Computed values

## STeZn2 [Cm]
r²SCAN results
modulus of rigidity (G): 30 GPa
Young modulus: 77 GPa